Computed values

formula, symmetry, functional, result
YSc3Pd8Sn4, R-3m, r2SCAN meta-GGA, ρλ product along the least favorable axis 21.1 ×10⁻¹⁶ Ω m²
Mg2 Pd4 Y3, C2/m, r2SCAN meta-GGA, ρλ product along the least favorable axis 34.1 ×10⁻¹⁶ Ω m²
Al5O8, P63mc, r2SCAN meta-GGA, ρλ product along the least favorable axis 118 ×10⁻¹⁶ Ω m²; spin polarization P of the electric current -100 %
B1 Ba2 Ir2 Si2, C2/m, r2SCAN meta-GGA, ρλ product along the least favorable axis 67.1 ×10⁻¹⁶ Ω m²
Ga8 Pd2 Pt3, Cmmm, r2SCAN meta-GGA, ρλ product along the least favorable axis 15.7 ×10⁻¹⁶ Ω m²
Ag3 Ga1 Zn12, P4/mmm, r2SCAN meta-GGA, ρλ product along the least favorable axis 10.7 ×10⁻¹⁶ Ω m²
Al1 N2 P1 Ti4, P-6m2, r2SCAN meta-GGA, ρλ product along the least favorable axis 22.5 ×10⁻¹⁶ Ω m²
B4 Dy1 Re1, Pbam, r2SCAN meta-GGA, ρλ product along the least favorable axis 43.4 ×10⁻¹⁶ Ω m²
NiRhZn4, C2/m, r2SCAN meta-GGA, ρλ product along the least favorable axis 19.0 ×10⁻¹⁶ Ω m²
Co2 Fe1 Ge1, P4/mmm, r2SCAN meta-GGA, ρλ product along the least favorable axis 15.5 ×10⁻¹⁶ Ω m²; spin polarization P of the electric current 92 %
C1 P2 V6, C2/m, r2SCAN meta-GGA, ρλ product along the least favorable axis 16.1 ×10⁻¹⁶ Ω m²
Al1 Sr2 Zn3, Fmmm, r2SCAN meta-GGA, ρλ product along the least favorable axis 25.5 ×10⁻¹⁶ Ω m²
As4 Co6 Zn1, P-6m2, r2SCAN meta-GGA, ρλ product along the least favorable axis 27.3 ×10⁻¹⁶ Ω m²; spin polarization P of the electric current 64 %
LiPu4Tl5, P4/mmm, r2SCAN meta-GGA, ρλ product along the least favorable axis 69.1 ×10⁻¹⁶ Ω m²
Au1 Ga2 Te4, P-42m, r2SCAN+rVV10, ρλ product along the least favorable axis 64.7 ×10⁻¹⁶ Ω m²
Au1 Ba8 Pd2 Pt1, P2/m, r2SCAN meta-GGA, ρλ product along the least favorable axis 64.8 ×10⁻¹⁶ Ω m²